HSE06 on r2SCAN geometries predicts that an H atom (neighbours Ga at 1.53 Å (which has 3 O), Ga at 2.08 Å (5 O); nearest O at 2.26 and 2.42 Å) at interstitial H (charge -1; as H on metal; nearest metals Ga at 1.5 Å, Ga at 2.1 Å, In at 2.8 Å, Ga at 2.8 Å and In at 2.9 Å) in amorphous InGaO_x (In/Ga = 1/2) (remark: such values missed their lab check, which had only other elements; a learned potential made the glass; usually not the lowest form at this charge) has a ²H C_Q of 0.090 MHz and an EFG asymmetry parameter η of 0.16.
r2SCAN gives the Σ9 (771)/(-5-57)[1-10] asymmetric tilt grain boundary in diamond-cubic C (remark: not checked against measurements; a lower structure may exist) a W_sep (to plain, relaxed crystal faces) of 7.54 J m-2.
ωB97M-V/SMD//B3LYP-D4 gives the second transition state for cleavage of the In–O bond in the In2O3 cluster model In(OH)2(H2O)-OIn(OH)2(H2O) by HF2⁻ in water (3 further explicit waters, etchant at 1 mol/L, a path on which the metal first binds the new group; at this point: In-F forms) an In(central)–O(leaving) Wiberg index of 0.38, an IAO charge on the central In atom of 1.57 e, a leaving O atom charge (IAO) of -0.91 e and an In-F WBO (bond being formed) of 0.10.
HSE06 gives amorphous indium zinc oxide (1:2 In:Zn) with one O replaced by F (in place of an O atom that was bonded to two Zn (1.95, 2.03 Å) and two In (2.12, 2.51 Å)) (remark: a learned potential made the glass; not checked against measurements; one site in one model) an E_CBM - E(+/-) of -0.97 eV.